According to GGA-PBEsol, monoclinic ordered In0.5Al0.5N (Cm, monoclinic) (with +1% equibiaxial strain parallel to (10-10) in the ordered crystal's frame) has a lattice parameter a of 5.674 Å, a b-axis lattice constant of 3.340 Å and a lattice parameter c of 5.503 Å.